First-principles data

Calculations on a surface Al atom (bonded to 4 O, and to Cl of the adsorbate; 1.0 Å below the adsorbate-free surface's top heavy atom) beside reacted BCl3 (split into BCl2 (on Al and O) and Cl (on Al)) on bare amorphous Al2O3 (coverage 0.90 per nm²) with PBEsol ΔSCF on r2SCAN+rVV10 geometries (remark: its lab check passed, but had no case like this; one small patch, and a learned potential made the glass; other products may be lower) yield an Al 2p3/2 relative binding energy (substrate line set to zero) of 0.57 eV. With r2SCAN ΔSCF on r2SCAN+rVV10 geometries, we obtain for an Al atom (bonded to 3 C, and to O of the surface) of intact adsorbed AlMe3 on AlN(10-10), with one OH on each top Al and one H on each top N (coverage 1.08 per nm²) (remark: its lab check passed, but had no case like this; the surface is metastable, as it has a lower form) an Al 2p3/2 relative binding energy (substrate line set to zero) of -1.44 eV, an Al 2p3/2 core-level shift excluding final-state screening, relative to the same line of the substrate of -2.12 eV and a final-state contribution to the Al 2p3/2 core-level shift relative to the substrate peak of 0.68 eV.